DFT results

With optB88-vdW, we obtain for tetragonal CdTiGa$_2$ [P4/mmm, No. 123] a formation energy of -0.21 eV per atom.
In experiments on CO2 (dry ice, Pa-3) at ambient pressure, the density is 1560 kg/m³, or 1.56 g/cm³. Calculations on tetragonal CO$_2$ [P4$_2$/mnm, No. 136] (under 4 GPa) with r2SCAN+rVV10 yield a lattice constant a of 3.883 Å, a lattice constant c of 4.433 Å, a density of 2.187 g/cm³, a mean distance to the nearest neighbour of 1.158 Å, a shortest distance from C to its first shell of neighbours of 1.158 Å and a longest distance from C to its first shell of neighbours of 1.158 Å.
Calculations on Fe2AgSe2 [I4/mmm] (on the lattice of Fe2TlSe2) with revTPSS yield a density of states within about 0.2 eV of the Fermi level of 0.438 states/eV per atom, a spin polarisation near the Fermi level of 27.93 % and a largest spin moment on one atom of 2.779 μB.
Calculations on tetragonal BaMg$_4$GeSi$_2$ [P4/mmm, No. 123] with SevenNet-0 (machine-learned potential) yield an elastic constant C44 of 21.56 GPa, a Poisson's ratio (Hill average) of 0.312, a longitudinal speed of sound in a polycrystal of 4.856 km/s, a transverse speed of sound in a polycrystal of 2.536 km/s and an elastic Debye temperature of 295.3 K.